Calculated properties

compound  space group  system  functional  remark  result
Cd<sub>2</sub>Zn<sub>2</sub>TeS<sub>3</sub>  Cm  -  SevenNet-0 (machine-learned potential)  -  lowest optical phonon at the zone centre (negative if imaginary) 38.89 cm⁻¹
Ta<sub>4</sub>NbVC<sub>3</sub>  P3m1  -  MACE-MPA-0 (machine-learned potential)  -  lowest optical phonon at the zone centre (negative if imaginary) 47.22 cm⁻¹
BaLiCu<sub>2</sub>  R3m  -  SevenNet-l3i5 (machine-learned potential)  -  lowest optical phonon at the zone centre (negative if imaginary) 58.65 cm⁻¹
SrAg<sub>2</sub>Ga<sub>2</sub>  I4/mmm  -  r²SCAN  doubtful  lowest optical phonon at the zone centre (negative if imaginary) 35.63 cm⁻¹
BaRuRhP<sub>2</sub>  I-4m2  -  r²SCAN  -  lowest optical phonon at the zone centre (negative if imaginary) 76.57 cm⁻¹
HfZr5N6  P4/mmm  -  GGA-PBEsol  -  lowest optical phonon at the zone centre (negative if imaginary) 88.06 cm⁻¹; resistivity from phonons at 300 K (in the basal plane) 11.30 μΩ cm; resistivity from phonons at 300 K (along c) 13.84 μΩ cm; electron-phonon coupling constant λ 0.678; electrons' mean free path at 300 K 6.024 nm
BeCdZnS3  Cm  -  r²SCAN  -  lowest optical phonon at the zone centre (negative if imaginary) 70.42 cm⁻¹; mean electronic relative permittivity 5.362; long-wavelength refractive index (mean over directions) 2.316
Sr<sub>2</sub>CuAl  R3m  with the lattice vectors of Sr<sub>2</sub>PtAl  r²SCAN  -  lowest optical phonon at the zone centre (negative if imaginary) 67.67 cm⁻¹